amorphous InGaZnO4 (cooled at 3 K/ps), Zn atom (bonded to 4 O; 3.89 Å from the defect) at an O vacancy (charge 0; the missing O was bonded to 2 In and 1 Zn; nearest metals Zn at 1.6 Å, In at 1.9 Å, In at 1.9 Å, Ga at 3.3 Å and Zn at 3.6 Å) by r²SCAN (remark: such values missed their lab check; a learned potential made the glass) => C_Q (e²qQ/h) of ⁶⁷Zn -20.8 MHz, electric field gradient asymmetry parameter 0.75
amorphous In-Ga-Zn oxide (In:Ga:Zn = 1:1:4), Zn atom (bonded to 4 O; 3.97 Å from the defect) at an O vacancy (charge 0; the missing O was bonded to 1 In, 1 Ga and 2 Zn; nearest metals Ga at 1.6 Å, Zn at 1.7 Å, In at 2.4 Å, Zn at 2.6 Å and Zn at 3.3 Å) by HSE06 on r2SCAN geometries (remark: such values missed their lab check; a learned potential made the glass) => C_Q (e²qQ/h) of ⁶⁷Zn -15.6 MHz